Calculated properties

[SCAN+rVV10] WRu3Ge4 (R3): density of states within about 0.4 eV of the Fermi level = 0.581 states/eV per atom
[mBEEF] Nb6FeRh (Pm-3), Pt replacing Rh, 1 in 4 (remark: doubtful: the average over energy may be far from the value at the Fermi level itself, and can even change the other way): density of states within about 0.4 eV of the Fermi level = 0.788 states/eV per atom
[r2SCAN] Co5Ga3Sn2 (P21/m) (remark: doubtful: a missing or small moment may come from starting with too little spin, or none): density of states within about 0.4 eV of the Fermi level = 0.984 states/eV per atom
[vdW-DF-C09] V3N2 (R-3c), neutral N self-interstitial, 40-atom cell: density of states within about 0.4 eV of the Fermi level = 0.709 states/eV per atom
[r2SCAN] Ca2AuGe2 (C2/m): density of states within about 0.4 eV of the Fermi level = 0.281 states/eV per atom
[LDA] TaCu2Zn3 (P4/mmm), neutral Cu-on-Ta antisite defect, 24-atom cell: density of states within about 0.4 eV of the Fermi level = 0.368 states/eV per atom
[r2SCAN] TaNb2Ru5 (Pbam), W replacing Ta, 1 in 4: density of states within about 0.4 eV of the Fermi level = 0.492 states/eV per atom
[HSE06] Sc3Ti2TaN6 (C2/m), neutral vacancy on the Ti sublattice, 36-atom cell: density of states within about 0.4 eV of the Fermi level = 0.206 states/eV per atom
[HSE06] Pt2NiCuAl6 (P3m1), Ge substituting for Al (next to 3 Cu and 3 Pt), 1 in 24: density of states within about 0.4 eV of the Fermi level = 0.172 states/eV per atom
[HSE06] bcc vanadium, substitutional Mg atom, 1 in 32: density of states within about 0.4 eV of the Fermi level = 1.114 states/eV per atom
[TM] Ba3Sc2TaO9 (P-3m1), neutral Sc-on-Ba antisite defect (site 1 of 2), 30-atom cell: density of states within about 0.4 eV of the Fermi level = 0.436 states/eV per atom
[vdW-DF2] Zr2Ta2WC5 (Cm): density of states within about 0.4 eV of the Fermi level = 0.306 states/eV per atom
[PBEsol] ScTiPd6 (P4/mmm), neutral Pd-on-Ti antisite, 32-atom cell (remark: doubtful): density of states within about 0.4 eV of the Fermi level = 0.768 states/eV per atom
[PBEsol] SrPd2Zn (C2/m): density of states within about 0.4 eV of the Fermi level = 0.342 states/eV per atom
[r2SCAN] V2W (C2/m): density of states within about 0.4 eV of the Fermi level = 1.112 states/eV per atom, shear modulus (Hill average) = 73.51 GPa, Young's modulus (Hill average) = 199.6 GPa, Poisson's ratio (Hill average) = 0.358, longitudinal speed of sound in a polycrystal = 5.455 km/s, transverse speed of sound in a polycrystal = 2.567 km/s
[HSE12s] YTiCu3Pd3 (Pm): density of states within about 0.4 eV of the Fermi level = 0.446 states/eV per atom
[HISS] Zr2Ti5NiSi8 (Pm): density of states within about 0.4 eV of the Fermi level = 0.351 states/eV per atom
[TASK] Hf6PdGa2 (P-62m), neutral vacancy on the Ga sublattice, 27-atom cell: density of states within about 0.4 eV of the Fermi level = 0.728 states/eV per atom
[optPBE-vdW] HfSe3 (P21/m): density of states within about 0.4 eV of the Fermi level = 0.130 states/eV per atom
[HSEsol] Pt4S4Se3Te (P3m1), neutral vacancy on the S sublattice (site 4 of 4), 36-atom cell: density of states within about 0.4 eV of the Fermi level = 0.130 states/eV per atom
[vdW-DF2] Co2AlSi2 (P-3m1), Cu replacing Co, 1 in 12: density of states within about 0.4 eV of the Fermi level = 0.324 states/eV per atom
[r2SCAN+D3(BJ)] Mg9LaSc2 (C2/m): density of states within about 0.4 eV of the Fermi level = 0.830 states/eV per atom
[r2SCAN] Pd2Ge (P31m), Li replacing Pd (11-fold site), 1 in 18: density of states within about 0.4 eV of the Fermi level = 0.197 states/eV per atom
[PBEsol] MnFe2Pd4Ni5 (P4/mmm), Cu substituting for Mn, 1 in 4: density of states within about 0.4 eV of the Fermi level = 0.922 states/eV per atom, spin polarisation near the Fermi level = -40.01 %, net spin moment of the cell = 51.88 μB, largest spin moment on one atom = 3.240 μB
[HSE06] Ca2Rh3Pt (R-3m), Ag replacing Rh, 1 in 12: density of states within about 0.4 eV of the Fermi level = 0.417 states/eV per atom
[r2SCAN+D3(BJ)] Ti2WMoS8 (Pmm2): density of states within about 0.4 eV of the Fermi level = 0.501 states/eV per atom
[r2SCAN] HfMoZr4N6 (Pm) (remark: doubtful: the average over energy may be far from the value at the Fermi level itself, and can even change the other way): density of states within about 0.4 eV of the Fermi level = 0.315 states/eV per atom
[PBEsol] Sn3Ge3Si (Cm), As replacing Sn (site 5 of 6), 1 in 18: density of states within about 0.4 eV of the Fermi level = 0.184 states/eV per atom
[rev-vdW-DF2] YPt4GaAl2 (R-3m): density of states within about 0.4 eV of the Fermi level = 0.256 states/eV per atom
[r2SCAN] VZn2Ga (P4/mmm): density of states within about 0.4 eV of the Fermi level = 0.326 states/eV per atom
[HSE06] CoPd2Ge8 (P-1): density of states within about 0.4 eV of the Fermi level = 0.302 states/eV per atom
[N12] Ti4Ag3Au3 (Cmmm): density of states within about 0.4 eV of the Fermi level = 1.187 states/eV per atom, spin polarisation near the Fermi level = 0.95 %, largest spin moment on one atom = 0.241 μB